First-principles data

1. W2IrCu [Pmm2]: PBE bulk modulus B 283 GPa